Calculated properties

Formula  Case  Theory  Remark  Result
gaseous Mo(CO)(PF3)  name: carbonyl(trifluorophosphine)molybdenum  ωB97M-V without VV10//ωB97X-D3(BJ)  a ground state's spin is unsure  μ 6.00 D
gaseous BBr  -  PBE0-D3(BJ)  -  electric dipole moment 1.50 D; energy of the highest occupied molecular orbital -7.40 eV; calculated energy difference between the LUMO and the HOMO 5.30 eV; zero-point energy (ZPE) 4.1 kJ mol⁻¹; S°_298 225 J/(mol K); harmonic wavenumber of the strongest infrared band 689 cm-1
gaseous LaCl3  name: lanthanum trichloride  ωB97M-V without VV10//ωB97X-D3(BJ)  -  μ 1.92 D
an isolated pair of neutral Ti and Sr atoms  lowest electronic state found, positive if the Sr end is positive  scalar-relativistic r²SCAN  -  μ at 0.25 Å separation 0.60 D; μ at 0.3 Å separation 1.78 D; μ at 0.35 Å separation 0.24 D; μ at 0.4 Å separation 2.60 D; μ at 0.45 Å separation 2.41 D; μ at 0.5 Å separation 2.22 D
gaseous BH2CH2CH3  -  ωB97X-D3(BJ)  -  dipole moment μ 0.69 D
gaseous ZnMe(CH2SiMe3)  -  PBE0-D3(BJ)  -  electric dipole moment 0.34 D; energy of the highest occupied molecular orbital -6.99 eV; calculated energy difference between the LUMO and the HOMO 6.59 eV; zero-point energy (ZPE) 452.0 kJ mol⁻¹; S°_298 472 J/(mol K); harmonic wavenumber of the strongest infrared band 870 cm-1
isolated neutral Se–Mo diatomic system  lowest state found, positive when the dipole vector (− to +) points toward Mo  scalar-relativistic r²SCAN  -  μ at 1.3 Å separation -0.85 D; μ at 1.4 Å separation -0.58 D; μ at 1.5 Å separation 0.00 D; μ at 1.6 Å separation 0.44 D; μ at 1.8 Å separation 1.88 D; μ at 2 Å separation 2.84 D
gaseous Fe(C6H6)(cod)  cod: 1,5-cyclooctadiene  PBE0-D3(BJ)  -  electric dipole moment 1.51 D; energy of the highest occupied molecular orbital -5.18 eV; calculated energy difference between the LUMO and the HOMO 4.92 eV; zero-point energy (ZPE) 752.2 kJ mol⁻¹; S°_298 446 J/(mol K); harmonic wavenumber of the strongest infrared band 2995 cm-1
gaseous Mn(iPr-fmd)2  iPr-fmd: N,N'-diisopropylformamidinato  PBE0-D3(BJ)  -  electric dipole moment 0.01 D; energy of the highest occupied molecular orbital -5.51 eV; calculated energy difference between the LUMO and the HOMO 5.17 eV; zero-point energy (ZPE) 1131.9 kJ mol⁻¹; S°_298 716 J/(mol K); harmonic wavenumber of the strongest infrared band 1625 cm-1
gaseous BiEt  -  PBE0-D3(BJ)  -  electric dipole moment 0.53 D; energy of the highest occupied molecular orbital -5.70 eV; calculated energy difference between the LUMO and the HOMO 3.32 eV; zero-point energy (ZPE) 168.3 kJ mol⁻¹; S°_298 315 J/(mol K); harmonic wavenumber of the strongest infrared band 3028 cm-1
gaseous YOBr  name: bromooxoyttrium  ωB97M-V without VV10//ωB97X-D3(BJ)  -  μ 7.29 D
isolated neutral O–Si diatomic system  lowest state found, positive when the dipole vector (− to +) points toward Si  scalar-relativistic r²SCAN  -  μ at 0.8 Å separation 1.10 D; μ at 0.9 Å separation 1.35 D; μ at 1 Å separation 1.52 D; μ at 1.1 Å separation 1.74 D; μ at 1.2 Å separation 2.01 D; μ at 1.3 Å separation 2.30 D